First-principles data

With r2SCAN meta-GGA, we obtain for NiPdCoFe3 (010) (space group Cm, monoclinic) (film thickness 3.6 Å) (remark: doubtful: it includes the strain energy of another functional's geometry) a surface energy of 2.24 J/m2.

Calculations on TiKSe2 (11-20) (space group R3m, rhombohedral) (film thickness 3.7 Å) with DFT (PBEsol) yield a largest spin moment on one atom of 0.753 μB.

With PET-MAD-S 1.6+D3(BJ) (machine-learned potential), we obtain for Ga2TeSe (space group R3m) a volume of 27.3 Å³/atom.

With DFT (PBEsol), we obtain for AgBa2Sb (space group Fm-3m, cubic) a volume of 34.2 Å³/atom.

Calculations on wurtzite zinc selenide (10-10) (space group P6_3mc, hexagonal) (film thickness 3.5 Å) with DFT (PBEsol) yield a calculated smallest direct gap of 2.285 eV. Experimentally, bulk ZnSe (wurtzite, P63mc) has a band gap of 2.83 eV.

Calculations on AlCu2Ag2 (11-20) (space group R3m, rhombohedral) (film thickness 7.0 Å) with DFT (PBEsol) (remark: doubtful) yield a density of states within about 0.2 eV of the Fermi level of 0.246 states/eV per atom.

With DFT (PBE), we obtain for Li4Br3Cl (space group Pm-3m, cubic) a transverse speed of sound in a polycrystal of 2.326 km/s and an elastic Debye temperature of 283.0 K.

With DFT-LDA, we obtain for TlSe (space group I4/mcm) a lattice constant a of 7.799 Å, a lattice constant c of 6.861 Å, a density of 9.019 g/cm³, a mean distance to the nearest neighbour of 2.834 Å and a shortest distance between two atoms of 2.671 Å. When it is measured, a = 8.036 Å (B37 type, X-ray diffraction) and the density is 8.2 g/cm³ (tetragonal).

Calculations on a neutral N-site vacancy (VN) (next to 6 Zr) in Zr2HfCN2 (space group P3m1, trigonal) (simulation box of 24 atoms) with DFT (PBEsol) yield a density of states within about 0.4 eV of the Fermi level of 0.285 states/eV per atom.

With PET-OMat-S (machine-learned potential), we obtain for HgCdSTe (space group R3m, rhombohedral) a shear modulus (Hill average) of 10.29 GPa, a Young's modulus (Hill average) of 28.32 GPa, an elastic constant C11 of 56.83 GPa, an elastic constant C12 of 27.49 GPa, an elastic constant C13 of 25.76 GPa and an elastic constant C33 of 70.13 GPa.

With RPBE, we obtain for Ga incorporated on the Ge sublattice (GaGe) in hafnium germanate (space group Cmmm, orthorhombic) (substitution level 1/4) (remark: doubtful: it includes the strain energy of another functional's geometry) a substitution energy of 0.89 eV.

Calculations on Al6NbTa (space group C2/m, monoclinic) with DFT (PBE) (remark: doubtful: it includes the strain energy of another functional's geometry) yield a formation energy of -0.37 eV/atom.

With DFT (PBE), we obtain for Cd substituting for Bi in rhombohedral BiFeO3 (space group R3c) (1 in 6) a substitution energy of 1.06 eV.

Calculations on the (001) surface of reidite (ZrSiO4) (space group I41/a) (10.5 Å film) with HSE06@PBE yield an ionization potential of 8.69 eV.

Calculations on the (11-20) surface of Ga2S3 (space group R-3) (12.4 Å film) with r2SCAN meta-GGA (remark: doubtful: the cells may differ in a second way, such as a distortion that only some of them made, so their differences needn't come from the stated change) yield a mean distance to the nearest neighbour of 2.247 Å, a distance between the film's outermost nuclei of 12.81 Å and a shortest distance between two atoms of 2.154 Å.

With vdW-DF, we obtain for a neutral Y self-interstitial (Y_{i}) in ScYN2 (space group C2/m, monoclinic) (32-atom host supercell, chemical potentials taken from the elemental phases) (remark: doubtful: it includes the strain energy of another functional's geometry) a formation energy of 7.21 eV.